First-principles data

| Formula | Symmetry | Case | Functional | Remark | Result |
|---|---|---|---|---|---|
| low quartz (silica) | - | Si-site Mg (Mg$_{Si}$), charge -2, C2 symmetry, atom: the defect's Mg, with 4 O as neighbours | r²SCAN | - | Einstein wavenumber ν̃_E in the stiffest direction with the remaining atoms held fixed 467 cm^-1; Einstein wavenumber along the intermediate principal axis (all other atoms fixed) 442 cm^-1; single-atom vibrational frequency in the softest direction with all other atoms frozen 438 cm^-1 |
| InGaZnO$_{4}$ in a low-density amorphous state at 5.53 g/cm³ | - | O atom (bonded to 1 In and 2 Ga at 1.87 to 2.07 Å), quenched sample no. 5, free of defects | r²SCAN | such values missed their lab check; a learned potential made the glass | ¹⁷O NMR quadrupolar coupling parameter C_Q 5.28 MHz; asymmetry η$_{Q}$ of the quadrupole coupling tensor 0.23 |
| a-InGaZnO (In:Ga:Zn = 1:1:4) | - | Zn atom (bonded to 3 O and 1 H; to 4 O without the defect; 1.75 Å from the defect) at an O vacancy holding two H (charge +2; as one H on metal and a hydroxyl; the missing O was bonded to 1 Ga and 2 Zn; nearest metals Ga at 1.8 Å, Zn at 1.9 Å, Zn at 2.9 Å, Ga at 3.3 Å and Zn at 3.4 Å) | HSE06 on r2SCAN geometries | such values missed their lab check; a learned potential made the glass | nuclear quadrupole coupling constant C_Q of ⁶⁷Zn -16.3 MHz |
| NbS$_{2}$Sn | P6$_{3}$/mmc, No. 194 | structure optimized with r2SCAN | r2SCAN+SOC | - | mean Fermi velocity v$_{F}$ 9.01 ×10⁵ m/s |
| gaseous RuCl2 | - | name: ruthenium dichloride | ωB97M-V without VV10//ωB97X-D3(BJ) | not checked against measurements | rotationally averaged electronic polarisability in the static limit 9.79 Å^3 |
| interstitial silicon impurity just beneath the (110) face of tantalum | - | 1.6 silicon atoms per nm², in the most stable of the sites lying 2.15 to 4.3 Å under the surface | rev-vdW-DF2 | metastable, as a structure with a displaced host atom lies over 1 eV lower | lowest of the three vibrational frequencies of Si (host atoms fixed) 391 cm^-1; wavenumber ν̃ of the second highest of three localised silicon vibrations in a static lattice 391 cm^-1; vibrational wavenumber of Si in the frozen host (highest of its three modes) 529 cm^-1 |
| a single Mn adatom on TiN(111), with a full layer of NH in the places of the next N | - | unreacted with the surface | r2SCAN+rVV10 | this method missed its lab check; an idealized termination | energy required to remove the adatom from the surface to vacuum as a free atom 2.28 eV |
| β-Si3N4(0001) with 6.0 OH and 6.0 NH per nm², carrying the product of O-H* + Ru(tmm)(CO)3 → O-Ru(CO)3(tmm·H)* | - | reaction Ru(CO)3(tmm·H)* + H2 → Ru(CO)2(tmm·H)(H2)* + CO, surface cell area 1.50 nm², p = 10 Pa | transition-state theory on r2SCAN+rVV10 | not checked against measurements; a lower path may exist; the ligand could probably leave far faster unaided; the slab has a lower form | log10 of the net turnover frequency in s⁻¹ at 150 °C, neglecting competing reactions -8.2; log10 of the net turnover frequency in s⁻¹ at 250 °C, neglecting competing reactions -5.5; log10 of the net turnover frequency in s⁻¹ at 350 °C, neglecting competing reactions -3.7; log10 of the net turnover frequency in s⁻¹ at 450 °C, neglecting competing reactions -2.4 |
| SnO$_{2}$:Sb (P42/mnm, 6.25% of the Sn sublattice, [Sb] = 1.7×10²¹ cm⁻³) | - | periodically repeated neutral dopants, lattice constants fixed at the undoped r2SCAN values, no SOC | TASK on r2SCAN geometries | the same calculation in HSE06 missed its lab check | band-filling shift of the absorption edge for as many electrons in the rigid bands of the dopant-free host 1.736 eV; optical effective mass of the undoped host in the rigid-band approximation at the same electron concentration 0.458 m_e; unscreened plasma energy of the undoped host in the rigid-band approximation at the same electron concentration 2.28 eV |
| an O vacancy near the interface of Al2O3 on cation-terminated In0.5Ga0.5As(001) | - | 5.8 Å into the amorphous Al2O3 from interface 1, the upper cation-terminated (001) face of In0.5Ga0.5As against Al2O3, total charge +1, reaction: H in the O vacancy → the vacancy + H on a nearby anion | HISS | one path at one site in one model; the products have a lower arrangement; not checked against measurements | reverse reaction barrier 0.20 eV; ΔE$_{rxn}$ 2.38 eV |
| bare Ru(0001) surface | - | C atom (bonded to 2 H, and to 3 Ru of the surface) of intact adsorbed CH2, surface coverage 0.99 nm⁻² | PBEsol ΔSCF on r2SCAN+rVV10 geometries | - | C 1s core-level binding energy relative to E$_{F}$ (calibrated against one experimental peak) 283.71 eV |
| Y adatom on free-standing 1H-phase MoS$_{2}$ monolayer with three missing S columns about a single ring | - | - | rev-vdW-DF2 on r2SCAN+rVV10 geometries | the same calculation in r2SCAN+rVV10 missed its lab check | binding energy at the most stable site, relative to the free atom (positive = bound) 6.51 eV; transition-state energy relative to the isolated atom, for passage through the sheet -3.41 eV; relative energy of the deepest site (zero: adatom on pristine sheet) -3.98 eV; saddle-point energy for permeation through the sheet, relative to an adatom on the pristine sheet -0.87 eV |